crystal; space group; system; functional; remark; result
amorphous WO3 surface bearing 4.1 OH groups per square nanometer, a model of the native oxide on W metal; -; "reaction O-[C3H9Si]* + MoCl5 → O-MoCl4* + [C3H9Si]Cl at a full inhibitor layer of (dimethylamino)trimethylsilane (bound by SiMe3(NMe2) + H* → SiC3H9* + C2H7N; 2.7 per nm²), less one molecule per cell,, 1.46 nm² supercell"; r²SCAN+rVV10; "not checked against measurements; one patch of a glass that a learned potential made"; final-state energy with products adsorbed, relative to reactants at infinite separation 0.08 eV
wurtzite-type GaN with scandium substituted on 16.7% of the cation sites; -; (0001)-oriented film at +1% biaxial strain, single Ga40Sc8N48 special quasirandom structure; r²SCAN+rVV10; -; "V per cation 23.84 Å³; unit-cell c/a ratio 1.578; average internal structural parameter u 0.3839; mean in-plane stress (tensile positive) 3.6 GPa"
low quartz (SiO2); -; O vacancy neighboring substitutional Mg on the Si site, charge +1, spin 1/2, about C1 symmetry, nucleus: Si with 4 O at 1.59 to 1.67 Å, 1.67 Å from the atom with the most spin; r²SCAN on HSE06 geometries; "HSE06, which gave the structure, may spread the hole too far; the isotropic part lacks core polarization"; "isotropic hyperfine constant a(²⁹Si) 30.2 MHz; ²⁹Si anisotropic hyperfine parameter b (with A∥ = a + 2b) -0.60 MHz"
thermal ALD of Ru on Ru(10-15) from Ru(PhEt)(chd), then H2; -; doses: 10 Pa for 2 s then 100 Pa for 10 s, with 5 s purges, PhEt: ethylbenzene, chd: 1,3-cyclohexadiene; a mean-field microkinetic model on RPBE//rev-vdW-DF2 (worse than guessing on published processes); "this model missed its lab check; every site acts as a step edge in the model; the precursor already loosens a ligand as it lands; the model has no sink for the precursor's carbon, so any that stays limits growth"; minimum ALD-window substrate temperature (50–400 °C scanned) 50 °C
Si-I; -; N substitutional neighboring a Ge substitutional, charge 0, spin 1/2, about C3v symmetry, nucleus: Ge with 3 Si at 2.37 Å, part of the defect and with the most spin; r²SCAN on HSE06 geometries; sensitive to the k-mesh; site spin magnetisation (Voronoi-cell integration) 0.485 electrons
the gas-phase reaction [Al(OtBu)3]2 → 2 Al(OtBu)3; -; -; ωB97M-V//PBE0-D3(BJ); not checked against measurements; "Δ_dissH(298 K) 289.0 kJ/mol; reaction Gibbs free energy at 298 K and 1 bar 219 kJ/mol; reaction Gibbs free energy at 500 K and 1 bar 173 kJ/mol; reaction Gibbs free energy at 700 K and 1 bar 128 kJ/mol"
gas-phase reaction MoMe6 + NH3 → MoMe5(NH2) + CH4; -; -; CCSD(T)//PBE0-D3(BJ); not checked against measurements; ΔrH(298 K) -79.7 kJ/mol
amorphous indium gallium zinc oxide with an atomic ratio of In:Ga:Zn = 1:3:6; -; "O atom (bonded to 1 Ga and 2 Zn; 3.00 Å from the defect) at interstitial H (charge +1; as a hydroxyl; nearest metals Ga at 2.4 Å, Zn at 2.4 Å, Ga at 2.6 Å, In at 2.9 Å and Ga at 3.1 Å)"; LAK on r²SCAN geometries; "such values missed their lab check; a learned potential made the glass"; ¹⁷O NMR quadrupolar coupling parameter C_Q 4.74 MHz
transition state of the first step of aqueous silicon–nitrogen bond cleavage by NH3 in the silicon nitride model compound Si(NH2)2F–NHSiH3; -; "3 further explicit waters, etchant at 1 mol/L, associative path; at this point: Si-O forms and H transfer"; ωB97M-V/SMD//B3LYP-D4; the vibrations don't confirm a saddle; "Wiberg bond index of the Si–N bond to the leaving group 0.78; intrinsic atomic orbital (IAO) charge on the Si center 1.85 e; q_IAO(leaving N) -1.20 e; Wiberg bond order of the Si–O bond being formed 0.09"
wurtzite GaN; P63mc; substitutional As on the N site, total magnetic moment 1 μB for q = +1 and 0 μB for q = 0; DD-r²SCAN; such barriers missed their lab check, and real ones can be far lower; Marcus barrier for valence-band hole capture by the 0 charge state 0.01 eV
unimolecular decomposition of CoH2Cl(g) to CoHCl(g) and H(g); -; -; CCSD(T)//ωB97X-D3(BJ); "not checked against measurements; some of this molecule's thresholds have a large triples correction; a ground state's spin is unsure; a species has a lower, rearranged form"; bond strength (BDE, 0 K) 1.03 eV
gas-phase dissociation Ni(vtms)(CO)2 → Ni(CO)2 + SiMe3(vinyl); -; vtms: vinyltrimethylsilane; ωB97M-V//ωB97X-D3(BJ); not checked against measurements; bond strength (BDE, 0 K) 1.48 eV